Ca2PdCu2 intermetallic in No. 71 was studied in r²SCAN, where its 44 component of the elastic stiffness tensor in Voigt notation equals 20.0 GPa, its 55 component of the elastic stiffness tensor in Voigt notation equals 11.1 GPa and its 66 component of the elastic stiffness tensor in Voigt notation equals 44.7 GPa.
LiAu3 in Pm-3m was studied in r²SCAN, where its 11 component of the elastic stiffness tensor in Voigt notation equals 134 GPa, its 12 component of the elastic stiffness tensor in Voigt notation equals 104 GPa and its 44 component of the elastic stiffness tensor in Voigt notation equals 31.6 GPa.
BaYCuTe2Se in No. 63 was studied in r2SCAN+rVV10, where its 44 component of the elastic stiffness tensor in Voigt notation equals 28.2 GPa, its 55 component of the elastic stiffness tensor in Voigt notation equals 26.7 GPa and its 66 component of the elastic stiffness tensor in Voigt notation equals 38.8 GPa.
Within r2SCAN+U, Nb2MoO6 in P2/c is found to have a 11 component of the elastic stiffness tensor in Voigt notation of 203 GPa, a 12 component of the elastic stiffness tensor in Voigt notation of 133 GPa, a 13 component of the elastic stiffness tensor in Voigt notation of 131 GPa, a 22 component of the elastic stiffness tensor in Voigt notation of 369 GPa, a 23 component of the elastic stiffness tensor in Voigt notation of 160 GPa and a 33 component of the elastic stiffness tensor in Voigt notation of 350 GPa.
gallium orthophosphate in No. 9 was studied in r²SCAN, where its 11 component of the elastic stiffness tensor in Voigt notation equals 109 GPa, its 12 component of the elastic stiffness tensor in Voigt notation equals 16.1 GPa, its 13 component of the elastic stiffness tensor in Voigt notation equals 50.8 GPa, its 22 component of the elastic stiffness tensor in Voigt notation equals 36.9 GPa, its 23 component of the elastic stiffness tensor in Voigt notation equals 23.6 GPa and its 33 component of the elastic stiffness tensor in Voigt notation equals 106 GPa.
Within r2SCAN+rVV10, Ca3GeTe4 in Pmn21 is found to have a 44 component of the elastic stiffness tensor in Voigt notation of 16.2 GPa, a 55 component of the elastic stiffness tensor in Voigt notation of 16.5 GPa and a 66 component of the elastic stiffness tensor in Voigt notation of 16.5 GPa.
Within r²SCAN, Cs3(B12H12)Br in R-3m is found to have a 11 component of the elastic stiffness tensor in Voigt notation of 26.9 GPa, a 12 component of the elastic stiffness tensor in Voigt notation of 9.0 GPa, a 13 component of the elastic stiffness tensor in Voigt notation of 9.7 GPa, a 33 component of the elastic stiffness tensor in Voigt notation of 22.9 GPa, a 44 component of the elastic stiffness tensor in Voigt notation of 11.3 GPa and a 14 component of the elastic stiffness tensor in Voigt notation of -0.2 GPa.
Pd3Au2Al2 intermetallic in No. 12 was studied in r²SCAN, where its 44 component of the elastic stiffness tensor in Voigt notation equals 72.0 GPa, its 55 component of the elastic stiffness tensor in Voigt notation equals 32.0 GPa, its 66 component of the elastic stiffness tensor in Voigt notation equals 70.6 GPa, its 15 component of the elastic stiffness tensor in Voigt notation equals -6.4 GPa, its 25 component of the elastic stiffness tensor in Voigt notation equals 6.6 GPa and its 35 component of the elastic stiffness tensor in Voigt notation equals 15.5 GPa.